Ti diffusion along the Σ9 (221)[1-10] symmetric tilt grain boundary in fcc Rh by r²SCAN (remark: this method missed its lab check) => segregation energy from its most stable site in bulk Rh (negative if bound) -0.18 eV